At the r2SCAN meta-GGA level, Zr4GaN2S in P-6m2 shows a DOS within ~0.4 eV of EF of 0.389 states/eV per atom.

According to HISS, Zr3In2Al in P4/mmm has a cell volume per atom of 20.9 Å³ per atom.